{"formula": "reaction SiH3CH3* → CH3* + SiH3* on Co/Si-terminated CoSi(100) precovered with 3.2 Me-amd per nm²", "case": "1.56 nm² cell, Me-amd: N,N'-dimethylacetamidinate", "xc": "rev-vdW-DF2", "remark": "this method missed its lab check on clean surfaces' barriers; the layer has a lower arrangement that the search missed; the clean surface was searched harder than the layer; the clean surface's cell may differ in width; the clean surface's value is doubtful", "transition-state destabilization relative to the clean surface, both energies referenced to the gas (positive = less stable) [eV]": 1.12}
{"formula": "H₂O₂* → OOH* + H* step on the (111) facet of Rh precovered with 1.3 hfac per nm²", "case": "1.57 nm² cell, hfac: hexafluoroacetylacetonate", "xc": "RPBE//rev-vdW-DF2", "remark": "only an estimate, as no saddle converged; a reactant or product has no intact minimum; the clean surface's value is doubtful; the clean surface's cell may differ in width", "transition-state destabilization relative to the clean surface, both energies referenced to the gas (positive = less stable) [eV]": 0.16}
{"formula": "SiH(CH₃)₃(ads) → Si(CH₃)₃(ads) + H(ads) on Ru(0001) at an O precoverage of 9.8 nm⁻²", "case": "A = 1.02 nm²", "xc": "r2SCAN+rVV10//rev-vdW-DF2", "remark": "the same calculation in rev-vdW-DF2 missed its lab check on clean surfaces' barriers; the clean surface's value is doubtful; it binds differently on the clean surface", "transition-state destabilization relative to the clean surface, both energies referenced to the gas (positive = less stable) [eV]": -0.88}
{"formula": "the reaction RuH2(PF3)4* → RuH2(PF3)3* + PF3* on Al-terminated RuAl(100) precovered with 14.9 Al per nm²", "case": "1.61 nm² cell", "xc": "rev-vdW-DF2", "remark": "this method missed its lab check on clean surfaces' barriers; the layer is metastable; the clean surface's value is doubtful", "transition-state destabilization relative to the clean surface, both energies referenced to the gas (positive = less stable) [eV]": 0.76}
{"formula": "SiH(CH₃)₃(ads) → Si(CH₃)₃(ads) + H(ads) on Mo(110) at an O precoverage of 10.7 nm⁻²", "case": "A = 1.12 nm²", "xc": "optB88-vdW//rev-vdW-DF2", "remark": "the same calculation in rev-vdW-DF2 missed its lab check on clean surfaces' barriers; the layer has a lower arrangement that the search missed; the barrier may be too high, as the path starts above the reactants' lowest state; the saddle has no imaginary mode on a rigid slab; the clean surface's value is doubtful; it binds differently on the clean surface", "transition-state destabilization relative to the clean surface, both energies referenced to the gas (positive = less stable) [eV]": -0.07}
{"formula": "reaction SiH4* → SiH3* + H* on Si-terminated PtSi(011) (axes b < a < c) precovered with 3.8 CH3 per nm²", "case": "A = 1.58 nm²", "xc": "RPBE//rev-vdW-DF2", "remark": "it binds differently on the clean surface", "transition-state destabilization relative to the clean surface, both energies referenced to the gas (positive = less stable) [eV]": 0.26}
{"formula": "the reaction Ti(N(CH3)2)2Cl2* → Ti(N(CH3)2)2Cl* + Cl* on Al-terminated γ-TiAl(110) precovered with 5.8 C2H5 per nm²", "case": "1.37 nm² cell", "xc": "rev-vdW-DF2", "remark": "this method missed its lab check on clean surfaces' barriers; the barrier may be too high, as the path starts above the reactants' lowest state; the surface itself rearranges; the program warned about an electronic state; the layer rearranges into a higher form than its reference, and a lower one may exist; may include a further rebuilding of the surface; it binds differently on the clean surface", "transition-state destabilization relative to the clean surface, both energies referenced to the gas (positive = less stable) [eV]": 2.39}
{"formula": "elementary step Ni(CH₂CHCH₂)₂* → Ni(CH₂CHCH₂)(CH₂CHCH)* + H* on δ-phase Ni₂Si(100) in the b < a < c axis setting (Ni termination) with Cl pre-adsorbed at 5.7 per nm²", "case": "A = 1.05 nm²", "xc": "optB88-vdW//rev-vdW-DF2", "remark": "the same calculation in rev-vdW-DF2 missed its lab check on clean surfaces' barriers; it binds differently on the clean surface", "transition-state destabilization relative to the clean surface, both energies referenced to the gas (positive = less stable) [eV]": 1.51}
{"formula": "fragmentation of surface-bound CH₂C(CH₂)NCHC into surface-bound CH₂C(CH₂)N and CHC on silicon-terminated NiSi₂(111) with 15.6 predeposited silicon atoms per square nanometer", "case": "A = 1.15 nm²", "xc": "r2SCAN+rVV10//rev-vdW-DF2", "remark": "the same calculation in rev-vdW-DF2 missed its lab check on clean surfaces' barriers; the barrier may be too high, as the path starts above the reactants' lowest state; the surface itself rearranges", "transition-state destabilization relative to the clean surface, both energies referenced to the gas (positive = less stable) [eV]": 0.70}
{"formula": "reaction SiCl* → Cl* + Si* on Si-terminated tetragonal WSi2(112) precovered with 12.1 O per nm²", "case": "A = 1.24 nm²", "xc": "optB88-vdW//rev-vdW-DF2", "remark": "the same calculation in rev-vdW-DF2 missed its lab check on clean surfaces' barriers; the barrier may be far too high, as the path may not begin at the reactant's lowest pose; the saddle has no imaginary mode on a rigid slab; the surface itself rearranges; the layer rearranges into a higher form than its reference, and a lower one may exist; may include a further rebuilding of the surface", "transition-state destabilization relative to the clean surface, both energies referenced to the gas (positive = less stable) [eV]": 0.73}
{"formula": "SiHCl₃* dissociation to SiCl₃* + H* on the (111) face of Si-terminated CoSi₂ carrying 1.3 ⁱPr-amd per nm²", "case": "1.49 nm² cell, iPr-amd: N,N'-diisopropylacetamidinate", "xc": "optB88-vdW//rev-vdW-DF2", "remark": "the same calculation in rev-vdW-DF2 missed its lab check on clean surfaces' barriers; the clean surface's cell may differ in width", "transition-state destabilization relative to the clean surface, both energies referenced to the gas (positive = less stable) [eV]": 0.13}
{"formula": "reaction Ir(MeCp)(chd)* → Ir(cyclo[C(CH2)CHCHCHCH])(chd)* + H* on Ir(111) precovered with 5.6 CO per nm²", "case": "1.61 nm² cell, chd: 1,3-cyclohexadiene", "xc": "RPBE//rev-vdW-DF2", "remark": "it binds differently on the clean surface", "transition-state destabilization relative to the clean surface, both energies referenced to the gas (positive = less stable) [eV]": 0.75}